1. TiSSe (P3m1), sheet, 4 layers: PBE+D3(BJ) (remark: doubtful) electron work function 5.40 eV
2. Laves phase Bi2Cs: GGA-PBEsol (remark: doubtful) near-Fermi-level density of states (DOS, window half-width ≈ 0.4 eV) 0.346 states/eV per atom